PET-OMat-S (machine-learned potential) gives the CuFeSb (100) surface (P4/nmm, #129) (thickness t = 3.8 Å) a surface energy γ of 0.87 J/m².
DFT-HSE06 predicts that the (101) surface of Ti4Ru5Al (P4/mmm) (6.0 Å film) (remark: doubtful: it includes the strain energy of another functional's geometry) has a surface energy γ of 3.17 J/m².
PET-OMat-S (machine-learned potential) gives the SrAu2Ge2 (110) surface (P4/nmm, #129) (thickness t = 4.4 Å) a surface energy γ of 0.61 J/m².
DFT-r2SCAN predicts that the AuCoS2 (11-20) surface (P63/mmc, #194) (thickness t = 5.0 Å) has a surface energy γ of 0.93 J/m².
DFT-r2SCAN predicts that the ordered Cd0.5Zn0.5O (100) surface (Pna21, #33) (thickness t = 14.7 Å) has a surface energy γ of 0.96 J/m².
DFT (LDA) predicts that the CuGe2P3 (100) surface (Imm2, #44) (thickness t = 7.6 Å) (remark: doubtful: it includes the strain energy of another functional's geometry) has a surface energy γ of 1.05 J/m².
DFT-PBEsol gives the (101) surface of Mg2Pt (I4/mcm) (10.5 Å film) a surface energy γ of 1.26 J/m².
SG4 predicts that the Zr5C4N (010) surface (Immm, #71) (thickness t = 4.6 Å) (remark: doubtful: it includes the strain energy of another functional's geometry) has a surface energy γ of 1.92 J/m².
r²SCAN+rVV10 predicts that the CaY2Se4 (110) surface (Imma, #74) (thickness t = 11.6 Å) has a surface energy γ of 0.56 J/m².
PET-OMat-S (machine-learned potential) gives the Sr2Ni2As2N (010) surface (C2/m, #12) (thickness t = 7.9 Å) a surface energy γ of 0.86 J/m².
DFT (LDA) gives the La2Co2Ge2N (010) surface (C2/m, #12) (thickness t = 9.8 Å) (remark: doubtful: it includes the strain energy of another functional's geometry) a surface energy γ of 1.65 J/m².
PET-OMAD-S (machine-learned potential) gives the HfAu5 (110) surface (C2/m, #12) (thickness t = 14.4 Å) a surface energy γ of 1.48 J/m².
DFT-PBEsol gives the (110) surface of CaYAuGe (F-43m) (5.0 Å film) a surface energy γ of 0.80 J/m².
HISS predicts that the Ca3PdGa3Ge2 (10-10) surface (P-62m, #189) (thickness t = 6.0 Å) (remark: doubtful: it includes the strain energy of another functional's geometry) has a surface energy γ of 1.10 J/m².
DFT-HSE06 gives the Y5PtTe4 (110) surface (I4/mmm, #139) (thickness t = 8.9 Å) (remark: doubtful: it includes the strain energy of another functional's geometry) a surface energy γ of 0.51 J/m².
DFT-PBEsol predicts that the MgCd2STe2 (010) surface (Cm, #8) (thickness t = 4.4 Å) has a surface energy γ of 0.27 J/m².
DFT-PBEsol gives the potassium iododichloride (11-20) surface (P63/mmc, #194) (thickness t = 12.5 Å) a surface energy γ of 0.09 J/m².
DFT (LDA) predicts that the (100) surface of Hf2PdSi2 (Immm) (5.7 Å film) (remark: doubtful: it includes the strain energy of another functional's geometry) has a surface energy γ of 2.55 J/m².
DFT-HSE06 gives the aluminum monophosphide (001) surface (P42/mnm, #136) (thickness t = 3.9 Å) a surface energy γ of 0.81 J/m².
DFT-HSE06 predicts that the SrCaNF (11-20) surface (R3m, #160) (thickness t = 5.4 Å) has a surface energy γ of 1.14 J/m².
DFT-r2SCAN predicts that the TaCrN (10-10) surface (P31m, #157) (thickness t = 8.7 Å) (remark: doubtful) has a surface energy γ of 2.06 J/m².
DFT-PBEsol gives the (001) surface of ZrGe3 (Cmcm) (9.6 Å film) a surface energy γ of 1.21 J/m².
DFT-HSE06 gives the V4W3Mn (110) surface (P4/mmm, #123) (thickness t = 10.6 Å) (remark: doubtful: it includes the strain energy of another functional's geometry) a surface energy γ of 3.33 J/m².
HSEsol gives the Mg5Zn4 (100) surface (I4/mmm, #139) (thickness t = 13.1 Å) (remark: doubtful: it includes the strain energy of another functional's geometry) a surface energy γ of 0.81 J/m².
DFT-r2SCAN predicts that the BaAg2GaSn (100) surface (P4/nmm, #129) (thickness t = 7.1 Å) has a surface energy γ of 0.71 J/m².
BEEF-vdW predicts that the Hf4CuZn3 (110) surface (P4/mmm, #123) (thickness t = 11.4 Å) (remark: doubtful: it includes the strain energy of another functional's geometry) has a surface energy γ of 1.80 J/m².
SevenNet-0 (machine-learned potential) predicts that the ordered Ta0.8Nb0.2Mo (101) surface (P4/mmm, #123) (thickness t = 9.4 Å) has a surface energy γ of 2.95 J/m².
PET-OMat-S (machine-learned potential) predicts that the (010) surface of NiTi (Pnma) (6.1 Å film) has a surface energy γ of 2.13 J/m².
DFT-r2SCAN predicts that the MgAg2SiS4 (100) surface (I-42m, #121) (thickness t = 13.7 Å) has a surface energy γ of 0.81 J/m².
DFT-PBEsol gives the UGe3 (111) surface (Pm-3m, #221) (thickness t = 9.6 Å) a surface energy γ of 1.39 J/m².
DFT-r2SCAN gives the Hf3GaN (110) surface (Cmcm, #63) (thickness t = 6.4 Å) a surface energy γ of 2.30 J/m².
EAM (force field) gives the Co2Pt4CuAl (010) surface (Cm, #8) (thickness t = 6.8 Å) a surface energy γ of 2.42 J/m².